(110)-oriented Al3 Nb1 Ni2 surface [P4/mmm], 8.1-Å-thick slab by HSE06 -> calculated energy band gap 0.00 eV
CdHg5S6 [P1] by r2SCAN+D3(BJ) -> lattice parameter a 4.215 Å, b 6.987 Å, cell length c 10.20 Å
Pd4 V3 [P6/mmm], v_Pd (q = 0) center (14-fold site), 28-atom simulation cell, Pd-rich chemical potentials by HSE06 (remark: doubtful: it includes the strain energy of another functional's geometry) -> formation enthalpy 2.40 eV
F6 Hg1 Mn1 [R-3], H_i (q = 0) center, 32-atom supercell by PBEsol -> net magnetic moment of the simulation cell (spin only) 13 μB, highest spin magnetic moment among all atomic sites 3.247 μB
β-quartz germania by MACE-MPA-0+D3(BJ) (machine-learned potential) -> formation energy per atom -1.75 eV atom⁻¹; vs observed: GeO2 (quartz type, P3121): formation enthalpy -131.7 kcal/mol
rhombohedral lithium niobate [R3c], Al_Li center, 1 of 8 replaced by r2SCAN+rVV10 -> net magnetic moment of the simulation cell (spin only) 2 μB, highest spin magnetic moment among all atomic sites 0.265 μB
TaCrN [P31m], (10-10) surface, 8.7 Å film by r2SCAN (remark: doubtful) -> magnetic moment 0.36 μ_B/atom
Cr2 N5 Nb1 Ti2 [I4mm], V_Ti (q = 0) center (site 1 of 2), 50-atom supercell by r2SCAN (remark: not the ground state) -> average outward movement of the atoms coordinating the defect site 0.098 Å, largest atomic shift in the host crystal 0.144 Å
Cd4 Ge1 O16 Sn5 [P-1], V_O (q = 0) center (site 7 of 8), 26-atom supercell by RS-DDH -> calculated highest occupied to lowest unoccupied eigenvalue gap 1.409 eV
(100)-oriented Cd1 Se1 Te2 Zn2 surface [I-4m2], 10.7-Å-thick slab by PBEsol -> E_surf 0.30 J/m2
Ti3GeO8 [P2], neutral O interstitial, 24-atom cell, from the pure elements by r2SCAN -> formation enthalpy 2.36 eV
Bi1 Br1 Ca4 Te2 [I4/mmm] by PBEsol -> directional harmonic mean hole mass ⟨1/m_h*⟩⁻¹ 0.399 m_0, Hill-averaged shear modulus G_H 22.20 GPa, VRH Young's modulus 55.17 GPa, elastic tensor component C11 88.65 GPa, elastic tensor component C12 12.85 GPa
(100)-oriented Rh5 Ti1 Zn2 surface [I4/mmm], 7.8-Å-thick slab by PBEsol -> E_surf 2.38 J/m2
(311)-oriented CmO2 surface [Fm-3m], 9.7-Å-thick slab by PBEsol+SOC -> E_surf 1.36 J/m2
Ge1 Mo2 Si7 V2 [Cm] by r2SCAN -> formation energy per atom -0.38 eV atom⁻¹
LaAuS2 [R-3m] by revTPSS -> calculated maximum bandgap in the neighbourhood of the Fermi energy 2.298 eV, calculated highest occupied to lowest unoccupied eigenvalue gap 2.298 eV